HSE run on Cs2N3Br in P4/mbm, no. 127, (1 0 0)-oriented surface, 6.3 Å thick finished: theoretical electronic band gap = 4.80 eV
r2SCAN+rVV10 run on Sc4As3Te in P63/mmc, no. 194, substitutional Ni on the As site (site 1 of 2), 1 out of 18 finished: substitution energy = 4.17 eV
DFT-LDA run on ZrTiNbN3 in I4mm finished: electronic DOS in a window of about ±0.4 eV centered on the Fermi energy = 0.387 states/eV per atom
SG4 run on Pd3Ni5Ge4 in Pm, no. 6 finished: electronic DOS in a window of about ±0.4 eV centered on the Fermi energy = 0.507 states/eV per atom
HISS+SOC run on BTO in C2/m, no. 12 finished: theoretical electronic band gap = 6.16 eV; vs experimental value: BaTiO3 (P4mm): band gap = 3.25 eV
r²SCAN run on Pd4Au3Sn2 in C2/m, no. 12, (0 1 0)-oriented surface, 8.3 Å thick finished: surface formation energy = 1.12 J/m^2
HSEsol run on FeNiSe4 in C2/m, no. 12 finished: largest local magnetic moment (spin contribution) = 2.677 μ_B
r2SCAN+D3(BJ) run on HfSbS4 in C2/m, no. 12, two-dimensional structure, 1-layer-thick film (remark: doubtful) finished: workfunction = 5.92 eV
PET-OMat-S (machine-learned potential) run on ordered Si0.5Ge0.5N2 in P21/c, no. 14 finished: ΔH_mix relative to SiN2 (Pa-3) and GeN2 (Pa-3) = 24.12 meV per atom
GGA-PBEsol run on La3Co in Pnma, no. 62, (0 0 1)-oriented surface, 6.5 Å thick finished: workfunction = 2.64 eV
GGA-PBEsol run on In6ReSe7 in R3, close pair (remark: doubtful: it includes the strain energy of another functional's geometry) finished: energy of the pair relative to the two isolated defects = -2.076 eV
N12 run on UCdO4 in Cmmm, neutral O interstitial, 24-atom cell, from the pure elements (remark: doubtful: it includes the strain energy of another functional's geometry) finished: formation energy = 1.22 eV
SevenNet-0 (machine-learned potential) run on Sc3GaO in Pm-3m, neutral O vacancy, 40-atom cell, from the pure elements finished: formation energy = 7.39 eV
SevenNet-0 (machine-learned potential) run on Ti2Ag3 in P4/nmm, no. 129, (1 1 0)-oriented surface, 9.4 Å thick finished: surface formation energy = 1.01 J/m^2
HSE run on AlB3P2As2 in P3m1 finished: electronic DOS in a window of about ±0.4 eV centered on the Fermi energy = 0.087 states/eV per atom
PET-OMat-S (machine-learned potential) run on NbCo4Al5 in P4/mmm, no. 123, neutral Co antisite on the Al site (site 1 of 3), 40-atom simulation cell, with respect to the elemental phases finished: formation energy = 1.76 eV
vdW-DF-cx run on NbW3S7Se in P3m1, neutral S interstitial, 36-atom cell (remark: doubtful: the cells may differ in a second way, such as a distortion that only some of them made, so their differences needn't come from the stated change) finished: electronic DOS in a window of about ±0.4 eV centered on the Fermi energy = 0.216 states/eV per atom
r²SCAN run on RbGaBiH in P3m1, Se substituting for Bi, 1 in 9 (remark: doubtful) finished: substitution energy = -0.68 eV
r²SCAN run on Pd2Au3In in Fddd, no. 70, neutral In vacancy, cell size N_atoms = 36 finished: electronic DOS in a window of about ±0.4 eV centered on the Fermi energy = 0.325 states/eV per atom
r2SCAN+rVV10 run on MgSn2ZnO4 in Pm, neutral Mg-on-Sn antisite (site 1 of 2), 32-atom cell, from the pure elements finished: formation energy = -2.37 eV
optB88-vdW run on Cs2Tl3Cl5 in C2/m, no. 12 (remark: doubtful: it includes the strain energy of another functional's geometry) finished: enthalpy of formation = -1.63 eV/atom
HSE06+D3(BJ) run on 1T-TaS2 in P-3m1, Ga substituting for Ta, 1 in 9 finished: substitution energy = 2.06 eV
r2SCANh run on InAl5PAs5 in P3m1, Sn substituting for In, 1 in 4 (remark: doubtful) finished: theoretical widest DOS gap near the Fermi level EF = 0.952 eV, total spin magnetic moment of the cell = 0.500 μ_B, largest local magnetic moment (spin contribution) = 0.084 μ_B
HISS run on Zr3Ta2Ti3Si8 in Pm finished: electronic DOS in a window of about ±0.4 eV centered on the Fermi energy = 0.374 states/eV per atom
rVV10 run on ZrTi2Sn2S10 in C2/m, no. 12, two-dimensional structure, 1-layer-thick film finished: cleavage energy = 0.36 J/m^2
SOGGA run on Mg2OsRuO8 in P2, no. 3 finished: net magnetic moment μ = 0.14 μB/atom
r²SCAN run on Ti4CoSn in P4/mcc, no. 124, substitutional Cd on the Sn site, 1 out of 4 finished: electronic DOS in a window of about ±0.4 eV centered on the Fermi energy = 1.244 states/eV per atom
HISS run on Rb3IrO4 in I4/mmm, no. 139, substitutional Cl on the O site, 25% Cl doping finished: theoretical HOMO-LUMO energy gap ΔEHL = 3.290 eV, total spin magnetic moment of the cell = 1 μ_B, largest local magnetic moment (spin contribution) = 0.443 μ_B
r2SCAN+rVV10 run on NiAuSn4 in P21/c, (001) surface, 13.2 Å film finished: surface formation energy = 0.54 J/m^2
GGA-PBEsol run on TiMnFePt in F-43m, no. 216 finished: θD from elastic constants = 327.4 K
LAK run on Ti3Pd3Si2Ge in P-6, no. 174 (remark: doubtful: it includes the strain energy of another functional's geometry) finished: enthalpy of formation = -0.66 eV/atom
r2SCAN+rVV10 run on NbNiGe in Pnma, no. 62 finished: mean atomic volume = 14.0 Å^3/atom